[ωB97X-V] product complex of the gas-phase reaction CoCp(CO)2 + SiH(NH2)3 → CoH(CO)2 + Si(NH2)3(cyclo[CHCHCHCHCH]), singlet; second reactant: a molecular model of a hydride on nitride; surface modeled: silicon nitride: Co-N distance (additional bond between the two reactants) = 2.05 Å, Co-N Mayer bond order (additional bond between the two reactants) = 0.47, C-H distance (additional bond between the two reactants) = 1.76 Å, C-H Mayer bond order (additional bond between the two reactants) = 0.23, total Hirshfeld charge on the first reactant's atoms = -0.25 e
[a collision-limit estimate on CCSD(T)//PBE0-D3(BJ)] gas-phase reaction Ru(EtCp)(dmpd) → Ru(EtCp) + dmpd, dmpd: 2,4-dimethylpentadienyl (remark: not checked against measurements): log10 of an upper bound on the high-pressure rate constant in s⁻¹ (200 °C) = -37.9, log10 of an upper bound on the high-pressure rate constant in s⁻¹ (300 °C) = -27.5, log10 of an upper bound on the high-pressure rate constant in s⁻¹ (400 °C) = -20.2
[rev-vdW-DF2] cyclo-CCHCHCHCH adsorption structure on Ru(10-11): net Bader charge on the adsorbate = -0.68 e, work function change on adsorption (one adsorbate per 0.93 nm²) = -0.62 eV, highest harmonic wavenumber of the adsorbate = 3072 cm-1
[PBEsol] magnesium cluster containing 5 atoms, supported on tungsten(110), lowest-energy structure found, unreacted with the surface (remark: the same calculation in r2SCAN+rVV10 missed its lab check): binding energy per atom against isolated adatoms (positive if bound) = 0.09 eV, energy to detach one atom as an isolated adatom = 0.18 eV, energy per atom relative to the bulk metal = -0.65 eV, binding energy per atom against free atoms (positive if bound) = 2.36 eV, energy to split into adsorbed clusters of 3 and 2 atoms = 0.25 eV
[HSE06 on r2SCAN geometries] amorphous multicomponent oxide with In, Ga and Zn cations in a mole ratio of 1:1:2, O atom (bonded to 2 In and 2 Zn at 2.03 to 2.32 Å), quenched sample no. 4, free of defects (remark: such values missed their lab check; a learned potential made the glass; the sign means little, as η is near 1): quadrupole coupling C_Q of ¹⁷O = 2.30 MHz
[LAK on r2SCAN geometries] amorphous multicomponent oxide with In, Ga and Zn cations in a mole ratio of 1:3:6, O atom (bonded to 2 In and 2 Zn; to 2 In and 1 Zn without the defect; 3.08 Å from the defect) at interstitial H (charge +1; as a hydroxyl; nearest metals Zn at 2.5 Å, In at 2.5 Å, Zn at 2.8 Å, In at 2.8 Å and Zn at 2.8 Å) (remark: such values missed their lab check; a learned potential made the glass): quadrupole coupling C_Q of ¹⁷O = -3.44 MHz
[ωB97M-V/SMD//B3LYP-D4 with no outer waters] aqueous-phase conversion of [Ru(H2O)6]³⁺ to [Ru(C4H5NO4)(H2O)3]⁺ by uptake of C4H5NO4²⁻ and loss of 3 H2O, ligand, in any protonation state: iminodiacetate (remark: this method missed its lab check; the method's mean absolute error on like measurements is 8.1 log units): log10 of the binding constant at 25 °C = 43.0, standard Gibbs energy of reaction at 25 °C = -245.2 kJ/mol
[ωB97M-V//ωB97X-D3(BJ)] reaction CH2FCHF2⁺(g) → CHF2⁺(g) + CH2F(g), parent molecule: 1,1,2-trifluoroethane (remark: not checked against measurements): dissociation energy at 0 K = 1.24 eV